Simulation summary

Task: estimate the r²SCAN result for Ca2TiO4 in P21/c.
Answer: shortest Ti–O bond length 1.78 Å and shortest Ca–O bond length 2.26 Å

Task: estimate the r²SCAN+rVV10 result for C<sub>26</sub>H<sub>38</sub>Ge<sub>2</sub>N<sub>4</sub> in P-1, triclinic.
Answer: formation enthalpy -0.09 eV/atom

Q: What does r²SCAN give for Mo<sub>2</sub>Mn<sub>4</sub>Al<sub>3</sub>C<sub>3</sub> in C2/c, monoclinic?
A: The saturation magnetization is 0.009 T and the spin polarisation P(E<sub>F</sub>) is 2 %.

Q: What does r²SCAN give for Ba6Ag2P in P21/c?
A: The shortest Ba–P bond length is 3.12 Å and the shortest Ba–Ag bond length is 3.43 Å.

Q: What does r²SCAN give for TaMnRhPt in Pmmm?
A: The formation enthalpy is -0.60 eV/atom.

Q: What does r²SCAN give for Hf<sub>3</sub>Ir<sub>2</sub>Zn<sub>3</sub> in P-62m, hexagonal?
A: The N(E<sub>F</sub>) with SOC is 0.51 per eV per atom and the cohesive energy with SOC is 4.99 eV/atom.

Task: estimate the HSE06 result for C<sub>4</sub>H<sub>4</sub>N<sub>8</sub> in P2<sub>1</sub>/c, monoclinic.
Answer: calculated bandgap energy 3.40 eV

Task: estimate the r²SCAN+rVV10 result for C<sub>21</sub>H<sub>15</sub>NO<sub>8</sub> in P1, triclinic.
Answer: shortest H–O bond length 1.03 Å, shortest H–N bond length 1.04 Å, shortest C–H bond length 1.08 Å, shortest C–O bond length 1.22 Å and C–C nearest-neighbor distance 1.37 Å

Q: What does r²SCAN give for Mn6Co5Ge in Cmmm?
A: The Mn 3d PDOS per atom integrated over occupied states is 5.8, the occupied Mn 3d band center relative to the Fermi level is -2.14 eV, the Co 3d PDOS per atom integrated over occupied states is 7.8, the occupied Co 3d band center relative to the Fermi level is -1.89 eV, the Ge 4s PDOS per atom integrated over occupied states is 1.5 and the occupied Ge 4s band center relative to the Fermi level is -9.77 eV.

Q: What does r²SCAN+rVV10 give for U3ZrSb5 in P63/mcm?
A: The net spin moment is 0.00 μB/atom.

Task: estimate the r²SCAN result for LaFeNi<sub>2</sub> in R-3m, rhombohedral.
Answer: mean Bader effective charge Q<sub>B</sub> of La 1.41 e, mean Bader effective charge Q<sub>B</sub> of Fe 0.02 e and mean Bader effective charge Q<sub>B</sub> of Ni -0.71 e

Q: What does r²SCAN give for Heusler V<sub>3</sub>Al?
A: The elastic constant C<sub>11</sub> is 220 GPa, the elastic constant C<sub>12</sub> is 112 GPa and the elastic constant C<sub>44</sub> is 104 GPa.